Computed values

## TiMo4Co3 [R-3m]
r²SCAN results
volume: 14.0 A^3/atom

## Cr₂MnTe₆V [R-3], (0001)-oriented surface
r²SCAN results
electron work function: 4.59 eV